Computed values

## rhombohedral ThOHCl (space group R-3m, #166), 2D sheet, layer count 3
HISS results
CBM depth below vacuum: 3.1 eV

## orthorhombic ScPtGa(010) surface (space group Pnma, #62), 4.3 Å thin film
HISS+SOC results
mean density of states in a window of roughly ±0.2 eV centred on EF: 0.520 states/eV per atom

## tetragonal Pt4Cu5(001) surface (space group I4/mmm, #139), 7.6 Å thin film
r2SCAN+SOC results
mean density of states in a window of roughly ±0.2 eV centred on EF: 0.852 states/eV per atom

## Ti4C3O (space group R-3m), (11-20) surface, 7.6 Å film
r2SCAN results
theoretical electronic band gap: 0.0 eV